Computed values

When a top Ti atom (originally bonded to 5 O) carrying 3 OCH3 (the surface has 3 H on its O atoms) on bare anatase TiO2(101) surface (1.55 nm² cell) is calculated with r2SCAN+rVV10 (remark: a state may be metastable), the Bader charge of the Ti atom is 2.28 e, the total Bader charge of the ligands is -1.70 e, the outward displacement of the Ti atom is 2.15 Å, the length of the Ti atom's shortest bond to the surface is 1.77 Å and the number of the Ti atom's remaining bonds to the surface is 2.